Simulation summary

r2SCAN+rVV10 run on α-cristobalite SiO2(101) with 4.9 single silanols per nm², O atom (in C9H24HfN3O3; bonded to H and O) of the adsorbed product of the step O-Hf(NEtMe)3* + O3 → O-Hf(NEtMe)2(NMeCHMe-OOOH)* (earlier: Hf(NEtMe)4 binds at O-H and loses NEtMe as HNEtMe), coverage 0.61 per nm² (remark: the product may have lower forms) finished: length of the O–H bond = 0.98 angstrom, d(O–O) = 1.39 angstrom, perpendicular height above the outermost heavy atom of the adsorbate-free substrate = 2.2 angstrom